Simulation summary

Compound, System, Theory, Remark, Result
unsupported 6-cation-layer (011) slab cleaved from ferroelectric o-HfO2 (Pca21), "polar axis ∥ c, H2O adsorbed on both sides (3 per side per 37 Å² cell), the positive side losing 1 H⁺ per cell to the negative side", LDA on r2SCAN+rVV10 geometries, not checked against measurements, "surface energy (mean of both faces, relative to the crystal and free H2O at 0 K) -0.51 J/m²; energy relative to the bulk monoclinic (P21/c) phase and free H2O at 0 K -147.8 meV per cation; energy of the crystal that it was cut from relative to the bulk monoclinic (P21/c) phase 48.6 meV per cation; energy change from the bare film (per cell, taking up H2O, negative if favorable) -12.049 eV"
free-standing (-101) slab of monoclinic (P21/c) ZrO2 with 8 cation layers, "2 O removed per 35 Å² of each surface, with 2 F added in place of each", PBEsol on r2SCAN+rVV10 geometries, not checked against measurements, "surface energy (mean of both faces, relative to the crystal and free HF and H2O at 0 K) -0.45 J/m²; energy relative to the bulk monoclinic (P21/c) phase and free HF and H2O at 0 K -124.3 meV per cation; energy change from the bare film (per O replaced by 2 F, taking up HF and giving off H2O, negative if favorable) -1.978 eV; magnitude of the difference between its faces' vacuum levels 0.00 eV"